DFT (r2SCAN) run on polar orthorhombic (Pca21) ZrO2 with Gd on 6.25% of the cation sites, Ge on 3.12% of the cation sites and compensating vacancies on 1.56% of the O sites, stress-free, one quasi-random Zr29Gd2GeO63 cell, uniform polarization reversal through the tetragonal structure (remark: not checked against measurements) finished: energy of the switched state relative to the initial state, with the dopant sites unchanged = 24.2 meV per formula unit, switched charge density along c divided by two (Ps) = 41.8 μC/cm2
hybrid DFT (HSE06) run on gamma-TiCu (P4/nmm, #129), r2SCAN structure finished: specific Sharvin conductance, (001) plane = 0.404 ×10¹⁵ S/m², specific Sharvin conductance, (100) plane = 0.683 ×10¹⁵ S/m², specific Sharvin conductance, (110) plane = 0.643 ×10¹⁵ S/m², specific Sharvin conductance, (101) plane = 0.645 ×10¹⁵ S/m², specific Sharvin conductance, (111) plane = 0.623 ×10¹⁵ S/m²